Computed values

Crystal, Space group, Case, Method, Result
GdAl23GeSi5O48, No. 1, -, r2SCAN, B_0 199 GPa
Ni15OsIr2Zn2 (10-17), No. 166, -, r2SCAN, specific surface energy 2.38 J/m^2
Ruddlesden-Popper bilayer calcium ruthenate, -, -, "r2SCAN, with faces that a learned potential relaxed and DFT didn't", formation energy of a 5 nm nanoparticle from MLIP-relaxed slabs (no DFT relaxation) -2.126 eV/atom
sodium hexafluoroscandate, No. 206, face: (1 1 1), r2SCAN+rVV10, E_surf of the energetically most favourable (111) termination 0.54 J/m^2